{"formula": "Cs3SbS3", "sg": "P213", "xc": "r²SCAN+rVV10", "bulk modulus K [GPa]": 15}
{"formula": "BaMn2O3", "sg": "Immm, No. 71", "xc": "r2SCAN", "bulk modulus K [GPa]": 114}
{"formula": "LiNi2Ir", "sg": "Cmmm, No. 65", "xc": "r2SCAN", "bulk modulus K [GPa]": 188}
{"formula": "V4Mn3Os", "sg": "Pmmm, No. 47", "case": "no spin", "xc": "r2SCAN", "bulk modulus K [GPa]": 274}
{"formula": "Ga2VSe4", "sg": "P-3m1", "xc": "r²SCAN+rVV10", "bulk modulus K [GPa]": 38}
{"formula": "La2RhSi3", "sg": "P6/mmm, No. 191", "xc": "r2SCAN", "bulk modulus K [GPa]": 100}
{"formula": "Ca3Al2O6", "sg": "I4/mmm", "xc": "r2SCAN", "bulk modulus K [GPa]": 150}
{"formula": "Bi2O2S", "sg": "Pnnm, No. 58", "xc": "r2SCAN", "bulk modulus K [GPa]": 57}
{"formula": "LiAlTe2", "sg": "I-42d, No. 122", "xc": "r2SCAN", "bulk modulus K [GPa]": 30}
{"formula": "Mg2Mn3O7", "sg": "P-1, No. 2", "xc": "r2SCAN", "bulk modulus K [GPa]": 141}
{"formula": "Ba10Gd2Y3Cu15O35", "sg": "P2/m, No. 10", "xc": "r2SCAN", "bulk modulus K [GPa]": 127}
{"formula": "SrAlSiN3", "sg": "Cc, No. 9", "xc": "r2SCAN", "bulk modulus K [GPa]": 172}
{"formula": "schiavinatoite (NbBO4)", "xc": "r2SCAN", "bulk modulus K [GPa]": 279}
{"formula": "Ca4Mg3H14", "sg": "P-62m, No. 189", "xc": "r2SCAN", "bulk modulus K [GPa]": 50}
{"formula": "MgGaF5", "sg": "C2221, No. 20", "xc": "r²SCAN+rVV10", "bulk modulus K [GPa]": 93}
{"formula": "Sr4Al6O12Te", "sg": "I-43m", "xc": "r2SCAN", "bulk modulus K [GPa]": 87}